Within PBEsol ΔSCF on r2SCAN+rVV10 geometries, a C atom (in C5H7O2; bonded to O and 2 C; one of 2 alike) of reacted acetylacetone (enol) (split into C5H7O2 (on Hf) and H (on O)) on clean amorphous HfO₂ surface (adsorption density 0.84 nm⁻²) (remark: its lab check passed, but had no case like this; one small patch, and a learned potential made the glass; other products may be lower; less sure, as electrons probably drifted into a level that the hole pulls down) is found to have a C 1s core ionization energy (relative to the vacuum level of the surface with no adsorbate, calibrated using one experimental peak) of 292.94 eV.